Simulation summary

Q: What does PBEsol on HSE06 geometries give for Ti_Hf in o-HfO2 (Pca2_1) (charge +1, spin 1/2, about C1 symmetry, nucleus: Hf with 7 O at 2.03 to 2.26 Å, 2.26 Å from the atom with the most spin) (remark: hardly checked against measurements for such a metal; a lower, rearranged state exists; the electron may be partly the host's own; the isotropic part lacks core polarization)?
A: The ¹⁷⁷Hf isotropic hyperfine parameter a_iso is -6.58 MHz and the ¹⁷⁷Hf anisotropic hyperfine parameter b (A∥ = a + 2b) is 0.51 MHz.

Task: estimate the GGA-PBEsol result for the band of the bend of OH bonded to two Al (the highest in wavenumber of 4 such; one mode per cell) at the reacting site after the step O-H* + MoCl5 → O-MoCl4* + HCl on hydroxylated α-Al2O3(0001) surface with 15.3 bridging OH groups per nm² (cell area 1.4 nm²) (remark: such values missed their lab check in r2SCAN+rVV10; the product may have lower forms).
Answer: harmonic vibrational wavenumber ν̃ 954 cm⁻¹

Q: What does GGA-PBEsol give for P42/nmc-phase ZrO2 whose cation sites are 18.8% Pr and whose O sites are 4.69% vacant, the vacancies compensating the dopant (zero stress, one Zr26Pr6O61 special quasirandom structure (SQS)) (remark: the same calculation in r2SCAN+rVV10 missed its lab check; the tetragonal cell is distorted, and is tetragonal only on average; nearer to cubic than to tetragonal)?
A: The energy relative to the m-phase is -81.4 meV per formula unit.

Q: What does PBEsol ΔSCF on r²SCAN+rVV10 geometries give for a Br atom (bonded to Si) of intact adsorbed SiBr4 on bare Ir(111) surface (0.98 nm⁻² coverage) (remark: not checked against measurements; at best metastable, as a reacted form is lower; a charge-transfer final state, so the main line may lie higher)?
A: The Br 3d5/2 BE shift (after adding the work function of the surface without adsorbates, reference: Br attached to Si in SiBr4 vapor) is -2.13 eV.

Task: estimate the HSE06 (partly with r²SCAN force constants) + T-matrix result for Zn_Be in alpha-BeO (charge state q = 0) (remark: not checked against measurements).
Answer: minimum resonant phonon-scattering frequency, sharp or broad, from the phase shifts δ(ω) 4.8 THz

Task: estimate the HSE result for interstitial O near the interface of SiO2 on Si(111) (5.6 Å into the amorphous SiO2 from interface 2, bonded to 2 Si at charge 0, bonded to 2 Si at charge -2) (remark: one site in one model; the defect moves or rebonds away from this site; this method missed its lab check).
Answer: A_iso(17O) of the atom with the highest spin population, q = -1 -42.5 MHz

Task: estimate the RPBE//r²SCAN+rVV10 result for the removal of one surface atom as SiCl4(g) on SiO2(0001) (α-quartz, initially bare, Si-O-Si terminated) after O → 2 Cl substitution at 7.0 sites/nm² (1.44 nm² surface cell) (remark: not checked against measurements; a rebuilt layer, which a real surface needn't reach; an upper bound).
Answer: removal energy at the easiest site found, with any ligands taken from the surface -1.48 eV

Q: What does r²SCAN give for an In atom (neighbours O at 2.12, 2.18, 2.19, 2.22, 2.29 and 2.54 Å; nearest metal Zn at 3.01 Å; 6.35 Å from the defect) at an O vacancy holding one H (charge 0; as H on metal; the missing O was bonded to 1 Ga and 2 Zn; nearest metals Zn at 1.6 Å, Zn at 2.0 Å, Ga at 2.3 Å, In at 3.1 Å and Ga at 3.4 Å) in a-InGaZnO (In:Ga:Zn = 5:1:3) (remark: a learned potential made the glass; it may ionize in a larger cell; this form is never the stable one in HSE06)?
A: The integrated s spin density within the atom's PAW sphere is 0.003 electrons, the p-orbital spin population in the atom's PAW sphere is 0.001 electrons and the n_d↑ − n_d↓ in the atom's PAW sphere is 0.001 electrons.

Q: What does HISS give for oxygen vacancy with 2 incorporated hydrogen atoms near the interface of amorphous ZrO2 on amorphous Al2O3 (0.1 Å from interface 1 on the amorphous Al2O3 side) (remark: one site in one model; not checked against measurements)?
A: The E_b relative to 2 free H atoms (positive if bound), E_F at the CBM of a-ZrO2 is 5.50 eV.

Q: What does HSE06 ΔSCF on r²SCAN+rVV10 geometries give for an N atom (in C6H18N3Ti; bonded to 2 C and Ti; one of 2 alike) of the adsorbed product of the step Ti(NMe2)4 → Ti(NMe2)3* + NMe2* on bare Ge(100), with buckled dimers (p(2×2)) (coverage 0.78 per nm²) (remark: its lab check passed, but had no case like this; the product may have lower forms)?
A: The N 1s binding energy (referenced to the vacuum level of the adsorbate-free surface, calibrated to one measured line) is 403.14 eV.

Task: estimate the HSE06 on r²SCAN geometries result for an O atom (neighbours Zn at 2.01 Å (which has 4 O), In at 2.16 Å (5 O), In at 2.23 Å (5 O), In at 2.31 Å (6 O); 2.75 Å from the defect) at an O vacancy with one H 2.3 Å away (charge 0; as H on metal; the missing O was bonded to 4 In; the metals nearest to the vacant site are In at 1.9 Å, In at 2.3 Å, In at 2.6 Å, In at 2.8 Å and In at 3.5 Å) in amorphous In-Ga-Zn oxide (In:Ga:Zn = 2:1:1) (remark: not checked against measurements; a learned potential made the glass; this form is never the stable one in HSE06).
Answer: oxygen-17 isotropic hyperfine coupling (HFC) -38.9 MHz, ¹⁷O hyperfine tensor eigenvalue closest to zero -32.8 MHz, principal ¹⁷O hyperfine coupling constant of intermediate magnitude -33.8 MHz and ¹⁷O hyperfine coupling A_zz (largest-magnitude principal value) -50.0 MHz

Task: estimate the r²SCAN on r²SCAN+rVV10 geometries result for a freestanding ZrO2 membrane with (001) faces and 6 cation layers, derived from the polar oIII polymorph (Pca2_1) (polar axis ∥ c, 1×2 cell (53 Å²), F⁻ added on the (+) face and O→F substitution on the (−) face, 3 each per cell) (remark: not checked against measurements; includes the effect of the field from its faces' net charge; it may have no barrier to the lower form; rough, as the bare film leaves this phase; only metastable).
Answer: reaction energy per pair of surface charges added to the bare film, consuming HF and releasing H2O (negative = favorable) -2.275 eV

Q: What does HISS give for a regular As-As bond with added H and F near the interface of Al2O3 on As-terminated In0.5Ga0.5As(001) (1.2 Å into the In0.5Ga0.5As from interface 1, the upper As-terminated (001) face of In0.5Ga0.5As against Al2O3) (remark: one site in one model; includes a wider rearrangement of the stack; not checked against measurements)?
A: The ΔE_rxn for passivation against H2 and F2 molecules at a mid-gap E_F of In0.5Ga0.5As (negative exothermic) is -4.89 eV and the passivation reaction energy (negative if exothermic) from HF (Fermi level at mid-gap of In0.5Ga0.5As) is -1.85 eV.

Q: What does r²SCAN on HSE06 geometries give for W on Al's site in wurtzite AlN (P63mc) (charge -1, spin 2, about Cs symmetry, nucleus: Al with 4 N at 1.85 to 1.90 Å, 3.17 Å from the atom with the most spin, mean of 2 alike) (remark: sensitive to the k-mesh)?
A: The spin-up minus spin-down electron count in the atom's Voronoi cell is 0.024 electrons.

Task: estimate the CCSD(T)//ωB97X-D3(BJ) result for SiH2Cl2(g) + SiH4(g) → 2 SiH3Cl(g) (remark: not checked against measurements).
Answer: ΔH‡(298 K) relative to separated reactants on the singlet surface 184.9 kJ mol⁻¹

Task: estimate the HSE result for the (W_Hf + Mg_Hf) complex in ordered Hf0.5Zr0.5O2 (Pc) (polar orthorhombic phase, Hf and Zr in alternate (001) planes, charge -1, spin 1/2, about C1 symmetry, nucleus: Zr with 7 O at 2.02 to 2.26 Å, 3.44 Å from the atom with the most spin) (remark: hardly checked against measurements for such a metal; the isotropic part is numerically unsure by about 3 MHz; the isotropic part lacks core polarization).
Answer: A(⁹¹Zr) principal value (smallest in magnitude) -13.3 MHz, A(⁹¹Zr) principal value (middle in magnitude) -14.4 MHz and largest-magnitude principal value of the ⁹¹Zr hyperfine tensor -15.4 MHz